First-principles data

reactant complex of the gas-phase oxygen transfer Cu(acac) + N2O → CuO(acac) + N2, singlet; acac: acetylacetonate by ωB97X-D3(BJ) → N-O internuclear distance for the bond broken in going from reactants to products 1.18 Å, Mayer bond order of the reaction's scissile N–O bond 1.85, Cu–O separation for the bond created by the reaction 4.18 Å, Cu-O Mayer bond order (bond formed by the reaction) 0.03
the transition state of the gas-phase oxygen transfer Pt(CH3)2(CO)2 + N2O → PtO(CH3)2(CO)2 + N2, singlet path by ωB97X-D3(BJ) → r_N–O (breaking bond) 1.75 Å, breaking-bond N-O MBO 0.39, forming Pt–O bond length 2.20 Å, Mayer bond order between the bond-forming Pt and O atoms 0.58
transition state of the gas-phase oxygen transfer Ru(CH3)Cp(CO) + N2O → RuO(CH3)Cp(CO) + N2, singlet path by ωB97X-D3(BJ) (remark: spin-contaminated) → r_N–O (breaking bond) 1.30 Å, breaking-bond N-O MBO 1.09, forming Ru–O bond length 2.02 Å, Mayer bond order between the bond-forming Ru and O atoms 0.54
reactant complex of the gas-phase oxygen transfer TaHCp2 + N2O → TaH(O)Cp2 + N2, triplet by ωB97X-D3(BJ) → N-O internuclear distance for the bond broken in going from reactants to products 1.24 Å, Mayer bond order of the reaction's scissile N–O bond 1.55, Ta–O separation for the bond created by the reaction 3.80 Å, Ta-O Mayer bond order (bond formed by the reaction) 0.07